Calculated properties

Compound, Symmetry, Case, Method, Result
Mn2Zn2N, P4/mmm, on the lattice of Mn2Cu2N, HSE06, computed band gap 0.00 eV
HgInPS, R3m, on the lattice of HgInPSe, r²SCAN, elastic constant C33 103.8 GPa; elastic constant C44 21.39 GPa; Poisson's ratio (Hill average) 0.274; longitudinal speed of sound in a polycrystal 3.738 km/s; transverse speed of sound in a polycrystal 2.086 km/s; elastic Debye temperature 229.2 K